First-principles data

Au4Cd2In in I4/mmm, No. 139 was studied in r²SCAN, where its density equals 13.94 g cm⁻³, its atomization energy per atom equals 2.78 eV per atom and its electronic DOS g(E_F) equals 0.28 per eV per atom. Within r²SCAN, Hf3K4N16Ti9 in P4mm, No. 99 is found to have a density of 5.44 g cm⁻³, an energy relative to the most stable decomposition products of 61 meV atom⁻¹, an atomization energy per atom of 5.96 eV per atom and an electronic DOS g(E_F) of 0.20 per eV per atom.